Computed values

| crystal | space group | case | functional | result |
|---|---|---|---|---|
| tin tetrafluoride (SnF4) | I4/mmm | nanosheet, 4 layers thick | r2SCAN+D3(BJ) | cleavage energy Ecl 0.48 J/m2 |
| TiCo6Ge6 | P6/mmm | (10-11)-oriented surface, 3.8 Å thick | r²SCAN | E_vac − EF 4.74 eV |